Calculated properties

Calculations on an isolated sheet of rhombohedral As (number of layers: 3) with PBEsol+D3(BJ) yield a cleaving energy of 1.25 J/m2.